According to r²SCAN+rVV10 with HSE06 band edges, P on S's site in beta-GeS2 (space group P21/c) (site 4e at 0.07 0.17 0.6) has an emission bandwidth at 300 K for hole capture by a center of charge -1 of 0.34 eV. At the r²SCAN with HSE06 band edges level, Cr on Nb's site in fergusonite LaNbO4 (space group C2/c) (remark: Its formation energy is below zero at every Fermi level, so either the crystal takes up this defect in bulk, or a competing phase that would limit it isn't listed) shows a FWHM at 300 K of the luminescence from electron capture by a centre of charge +1 of 0.69 eV.